{"formula": "CoPd", "sg": "R-3m", "case": "at 1.5 GPa", "xc": "GGA-PBEsol", "volume [Å3/atom]": 13}
{"formula": "C1 Hf1 Mo1", "sg": "P3m1", "xc": "WC", "density of states within about 0.2 eV of the Fermi energy [states/eV per atom]": 0.676, "mean Fermi speed [10⁵ m/s]": 2.205}
{"formula": "Cs2 Mn1 S2", "sg": "Ibam", "case": "+1.5% strain applied along the [001] axis", "xc": "GGA-PBE", "magnetic moment per atom [μB per atom]": 1.0}
{"formula": "CuPt-type GaAs0.5Sb0.5", "case": "ε = -3% along [1-100], all other strain components zero", "experimental value": "unstrained GaAs0.5Sb0.5 (alloy, F-43m): band gap 0.81 eV", "xc": "GGA-PBE", "calculated E_g [eV]": 0.0}